Computed values

Ta9Ni2S6 [P-62m], Se substituting for S (4-fold site), 8.33% Se; r2SCAN meta-GGA; electronic density of states near the Fermi level (within about 0.4 eV): 0.436 states/eV per atom
Ti5Sn3 [P6_3/mcm], potassium at the titanium position (15-fold site), substituted fraction x = 1/20; HSE06 hybrid DFT; electronic density of states near the Fermi level (within about 0.4 eV): 0.508 states/eV per atom
Al4HfZr2C6 [R-3m], neutral Zr interstitial, 52-atom cell; DFT (PBEsol); electronic density of states near the Fermi level (within about 0.4 eV): 0.076 states/eV per atom
ScZr4N [P-1], neutral zirconium self-interstitial, 36-atom supercell; r²SCAN+SOC; electronic density of states near the Fermi level (within about 0.4 eV): 0.840 states/eV per atom